Simulation summary

SiH2CH3* → SiHCH3* + H* on the Ni/Si-terminated NiSi(010) surface (lattice parameters b < a < c) | rev-vdW-DF2 (remark: this method missed its lab check; a bond is so stretched that an adsorbate may be little more than its pieces; the path may not begin at the reactant's pose; no saddle, as the path falls straight to the products) | peak energy of the proposed reaction pathway with respect to the adsorbed reactant 0.08 eV
IGZO (InGaZnO4) (P2/m), Al(Zn)–V(Zn) center, ordered-cation model, N↑ − N↓ equivalent to 1 μB at q = 0 and 0 μB at q = -1 | r²SCAN (remark: one charge is never the lowest (negative U); such energies were too low in their lab check) | vertical photoluminescence energy for electron capture at charge 0 1.25 eV | Franck-Condon photoionization energy for hole release from charge 0 0.54 eV
Ga vacancy near the Al2O3/Ga-terminated GaAs(001) interface, interface 1, upper (001) surface of GaAs, cation-terminated, adjoining Al2O3: site 6.1 Å within GaAs, bonded to 4 As | r²SCAN (remark: one site in one model; a metastable level in HSE06; the defect moves or rebonds away from this site; not converged with the cell's size; the same calculation in HSE06 missed its lab check) | +1/0 trap level above the GaAs valence band edge 0.62 eV
amorphous In-Ga oxide (In:Ga = 1:5), In atom (bonded to 6 O; 3.43 Å from the defect) at an O vacancy (charge +2; the missing O was bonded to 1 In and 2 Ga; nearest metals Ga at 2.5 Å, In at 2.7 Å, In at 3.4 Å, Ga at 3.6 Å and Ga at 3.7 Å) | r²SCAN (remark: not checked against measurements; a learned potential made the glass; includes a lasting rearrangement of the glass; without the cell's charged background, about 0.2 eV higher per unit of positive charge; with the core hole its sign may differ) | In 1s BE shift (initial state only) vs. mean In BE of the defect-free film -0.13 eV | defect-induced initial-state shift in the In 1s binding energy of the same atom -0.30 eV
the gas-phase dissociative ionization e⁻ + Sn(NMe2)2 → Sn(NMe2) + NMe2⁺ (rearranged) + 2 e⁻ | B2GP-PLYP-D3(BJ)//ωB97X-D3(BJ) (remark: not checked against measurements) | thermodynamic threshold energy at 0 K 8.30 eV
solid Ce(C13H28N3)3 (C13H28N3 has SMILES CC(C)N=C([N-]C(C)C)N(C(C)C)C(C)C), molecular crystal, space group P21/c, Z = 4 in the primitive cell | rev-vdW-DF2 | density 1.196 g/cm3 | lattice constant along the unique axis 19.617 angstrom
α-cristobalite SiO2(101) with 4.9 single silanols per nm², band of the rock of CH3 bonded to In (mixed with the motion of the slab's own bonds; 3 modes per cell) at the reacting site after the step O-SiMe3* + InMe3 → O-InMe2* + SiMe4 (earlier: SiMe3(NMe2) binds at O-H and loses NMe2 as HNMe2), 1.6 nm² cell | PBEsol (remark: not checked against measurements; another conformer than in r2SCAN+rVV10; the product may have lower forms; less sure, as it couples to atoms that were held; rough, from few k-points) | in-plane IR intensity per cell (x + y) 240 km/mol
gas-phase reaction of V(N(CH3)2)4 with CH3OH to form V(N(CH3)2)3(CH3O) and HN(CH3)2 | ωB97M-V//ωB97X-D3(BJ) | Eckart tunneling correction factor for the highest transition state at 100 °C 1.5 | Eckart tunneling correction factor for the highest transition state at 200 °C 1.3 | Eckart tunneling correction factor for the highest transition state at 300 °C 1.2 | Eckart tunneling correction factor for the highest transition state at 400 °C 1.1
a-HfO2/a-In2O3 stack, O atom (bonded to 4 Hf at 2.05 to 2.64 Å; 3.0 Å from the defect's centre; 5.6 Å into the amorphous HfO2 from the other interface) at an O vacancy with added F (charge +1; 5.5 Å into the amorphous HfO2 from the interface) in a stack | PBEsol ΔSCF on HSE06 geometries (remark: atoms' shifts narrowly missed their lab check; one small model of the interface; includes this model's interface dipole) | EB − ⟨EB⟩ for O 1s (average taken inside the amorphous In2O3 without the defect) 0.25 eV | initial-state O 1s CLS vs. the mean line of the defect-free a-In2O3 interior -0.14 eV | O 1s binding energy shift arising from final-state effects, relative to the average line inside the amorphous In2O3 in the absence of the defect 0.39 eV
RuTi (Pm-3m), Ag migration by the vacancy mechanism, on Ti's site, paired with a vacancy of Ti | PBEsol on r²SCAN geometries (remark: not checked against measurements; an upper bound; activation energies built on it missed their lab check) | migration barrier in all three dimensions 2.61 eV | energy of the highest solute–vacancy exchange transition state above the lowest-energy solute–vacancy pair 2.49 eV
Zn solute atom at a CSL interface of Mo(110) and Ru(0001), one solute per 1.05 nm² of interface, lattice-matched at 15:16 surface cells with a 24.7° twist, mismatch strain of 3% and 0.9% taken up by Ru | RPBE (remark: the same calculation in r2SCAN missed its lab check; an idealized interface, with no sites tried inside the Ru) | Rice-Wang embrittlement energy per solute atom, signed negative for embrittlers and positive for cohesion enhancers, solute ending up on the Mo fracture surface -0.59 eV
single W adatom at a triangular-microfacet step edge (B step) on the (111) face of Ag | r²SCAN+rVV10 (remark: the adatom is metastable, as it's lower once it enters or rearranges the surface) | adsorption energy difference between the foot of the step and the terrace (step minus terrace, negative if the step is favored) -0.868 eV
Al(CH3)3* fragmentation step giving Al(CH3)2* + CH3* on an Pt(111) slab | optB88-vdW//rev-vdW-DF2 (remark: the same calculation in rev-vdW-DF2 missed its lab check; a reactant or product has no intact minimum; further bonds break past the saddle) | transition-state energy referenced to the vapour-phase reactant -2.64 eV
alpha-alumina (R-3c), Mg(Al)–V(Al) center, minimum-energy configuration at every charge state | HSE06 (remark: the pair may not be bound; not checked against measurements) | relaxation volume in charge state -3 with the Fermi level at the valence band maximum 11.4 Å³ | V_rel (q = -3, EF = CBM) -13.2 Å³
the reaction Zn(C2H5)2* → Zn(C2H5)* + C2H5* on Ru(0001) precovered with 9.8 O per nm², 1.02 nm² cell | rev-vdW-DF2 (remark: this method missed its lab check on clean surfaces' barriers; any barrier to entering the layer is left out) | transition-state energy referenced to the vapour-phase reactant -1.16 eV
a-In–Ga–Zn–O with cation ratio In:Ga:Zn = 2:1:2, In atom (with a share of the trapped electrons; neighbours O at 2.15, 2.18, 2.26, 2.28 and 2.41 Å; nearest metal In at 2.98 Å; 2.29 Å from the defect) at an O vacancy holding one H (charge -1; as H on metal; the missing O was bonded to 3 In and 1 Zn; nearest metals In at 1.8 Å, In at 2.2 Å, Zn at 2.2 Å, In at 2.3 Å and Zn at 3.7 Å) | r²SCAN (remark: a learned potential made the glass; it may ionize in a larger cell; metals trap two of the electrons, and in HSE06 such forms are almost never as stable as charge +1) | s-electron gain inside the atomic sphere vs. the same atom with no defect 0.08